DFT results

1. Hf2TiCN2 (I4/mmm): r2SCAN+SOC density of electronic states g(E) within roughly 0.2 eV on either side of the Fermi level 0.270 states/eV per atom
2. HfSnSe4 (C2/m), sheet, 2 layers: PBE+D3(BJ) energy of cleavage 0.40 J m⁻²
3. SrF2 (Pnma), (001) surface, 7.4 Å film: DFT-PBEsol average nearest-neighbor distance 2.386 Å, film thickness measured between the outermost atomic centers 6.112 Å, shortest interatomic distance 2.363 Å
4. Si₃GeO₈ (C2, monoclinic), B replacing Si (B_Si) (site 1 of 2), 1 out of 12: DFT-PBEsol total magnetization of the cell 1 μ_B, largest local spin magnetic moment μ_spin 0.200 μ_B
5. α-cristobalite SiO2 (P41212), (001) surface, 8.8 Å film: SevenNet-l3i5 (machine-learned potential) surface energy 1.91 J m⁻²; vs experiment: SiO2 (amorphous): mean surface energy 0.259 J/m² (296 K, surface enthalpy, dried precipitated silica gel, heat of solution calorimetry)
6. O3-TiNaO₂ (R3̄m, rhombohedral), Co replacing Ti (Co_Ti), 1 out of 7: LAK (remark: doubtful: it includes the strain energy of another functional's geometry) substitutional energy 2.16 eV
7. Ti₃MoN₂ (titanium molybdenum nitride) (Imm2, orthorhombic), (010) face, film 8.3 angstroms in thickness: DFT (LDA) (remark: doubtful: it includes the strain energy of another functional's geometry) surface energy 2.28 J m⁻²
8. ScIn₂GaO₆ (scandium indium gallium oxide) (R3, rhombohedral): SevenNet-l3i5 (machine-learned potential) elastic constant C44 63.05 GPa, largest normal-mode wavenumber at the simulation cell's Brillouin-zone center 598.1 cm⁻¹, enthalpy of mixing ΔH_mix from the R3 end members ScIn₃O₆ and ScGa₃O₆ 15.00 meV atom⁻¹, Hill-averaged Poisson ratio 0.328, longitudinal acoustic velocity (polycrystalline average) 6.482 km/s, transverse acoustic velocity v_T in polycrystalline form 3.283 km/s